Computed values

We ran RPBE//r²SCAN+rVV10 on the reaction C4H9S* + H2 → BuSH + H* at a full inhibitor layer of butanethiol (bound by BuSH → C4H9S* + ½ H2; 5.9 per nm²) on bare Mo(110) (1.54 nm² cell) (remark: r2SCAN+rVV10 missed its lab check on layers' densities and losses; a higher saddle may lie on the way) and found that its transition-state level, with the zero of energy at the separated reactants is 1.08 eV.